Ca2AsI (P3m1, #156), [0001], [1-100] shear strain component = +3.38%; DFT (PBEsol); calculated lowest direct bandgap 2.057 eV
Cs2CaSnO4 (P2/m); r2SCAN meta-GGA; avg. NN distance at the Cs site (6 neighbors) 3.043 Å